formula; symmetry; system; theory; magnetic moment of Co (at the transition state) [μB]
HfC (hafnium monocarbide); Fm3̄m; Co diffusion by exchange with a vacancy, substituting for Hf, as a complex with a vacant Hf site; PBEsol on r2SCAN geometries; 0